| crystal | symmetry | system | method | remark | density of states within about 0.4 eV of the Fermi level [states/eV per atom] |
|---|---|---|---|---|---|
| TaMo3S5Te3 | Pm | neutral Ta-on-Te antisite (site 1 of 3), 24-atom cell | r2SCAN+rVV10 | doubtful: the average over energy may be far from the value at the Fermi level itself, and can even change the other way | 0.291 |